Calculations on Y2ZnTiO6 in R3 (evaluated at temperature T = 600 K) with DFT (r2SCAN) yield a 50% quantile of the κL-weighted phonon frequency distribution for a 100 nm grain size of 71 cm-1 and a 90% quantile of the κL-weighted phonon frequency distribution for a 100 nm grain size of 187 cm-1. With DFT (r2SCAN), we obtain for Tl2Te3O7 in P-1 (at 300 K) a 50% quantile of the κL-weighted phonon frequency distribution for a 100 nm grain size of 46 cm-1 and a 90% quantile of the κL-weighted phonon frequency distribution for a 100 nm grain size of 563 cm-1. Calculations on Sr2HfSnO6 in P21/c (at 600 K) with DFT (r2SCAN) yield a 50% quantile of the κL-weighted phonon frequency distribution for a 100 nm grain size of 73 cm-1 and a 90% quantile of the κL-weighted phonon frequency distribution for a 100 nm grain size of 338 cm-1. With r2SCAN+rVV10, we obtain for Cd4Te3Se in R3m (evaluated at temperature T = 300 K) a 50% quantile of the κL-weighted phonon frequency distribution for a 100 nm grain size of 31 cm-1 and a 90% quantile of the κL-weighted phonon frequency distribution for a 100 nm grain size of 85 cm-1. With r2SCAN+rVV10, we obtain for AuInSe2 in P42/m (evaluated at temperature T = 300 K) a 50% quantile of the κL-weighted phonon frequency distribution for a 100 nm grain size of 28 cm-1 and a 90% quantile of the κL-weighted phonon frequency distribution for a 100 nm grain size of 109 cm-1. Calculations on Ba3LaInS6 in R-3c (evaluated at temperature T = 300 K) with r2SCAN+rVV10 yield a 50% quantile of the κL-weighted phonon frequency distribution for a 100 nm grain size of 47 cm-1 and a 90% quantile of the κL-weighted phonon frequency distribution for a 100 nm grain size of 144 cm-1. Calculations on FeSiP3O11 in R-3c (at 600 K) with r2SCAN+U yield a 50% quantile of the κL-weighted phonon frequency distribution for a 100 nm grain size of 67 cm-1 and a 90% quantile of the κL-weighted phonon frequency distribution for a 100 nm grain size of 328 cm-1. Calculations on GaSe in C2/m (evaluated at temperature T = 300 K) with r2SCAN+rVV10 yield a 50% quantile of the κL-weighted phonon frequency distribution for a 100 nm grain size of 55 cm-1 and a 90% quantile of the κL-weighted phonon frequency distribution for a 100 nm grain size of 104 cm-1. Calculations on PrPS in Pnma (evaluated at temperature T = 600 K) with DFT (r2SCAN) yield a 50% quantile of the κL-weighted phonon frequency distribution for a 100 nm grain size of 71 cm-1 and a 90% quantile of the κL-weighted phonon frequency distribution for a 100 nm grain size of 150 cm-1. With r2SCAN+rVV10, we obtain for Pb2Bi2Te5 in P-3m1 (evaluated at temperature T = 300 K) a 50% quantile of the κL-weighted phonon frequency distribution for a 100 nm grain size of 33 cm-1 and a 90% quantile of the κL-weighted phonon frequency distribution for a 100 nm grain size of 60 cm-1. Calculations on CdI2 in R-3m (evaluated at temperature T = 300 K) with r2SCAN+rVV10 yield a 50% quantile of the κL-weighted phonon frequency distribution for a 100 nm grain size of 33 cm-1 and a 90% quantile of the κL-weighted phonon frequency distribution for a 100 nm grain size of 67 cm-1. With r2SCAN+rVV10, we obtain for BaDyCuTe3 in Cmcm (evaluated at temperature T = 300 K) a 50% quantile of the κL-weighted phonon frequency distribution for a 100 nm grain size of 40 cm-1 and a 90% quantile of the κL-weighted phonon frequency distribution for a 100 nm grain size of 98 cm-1.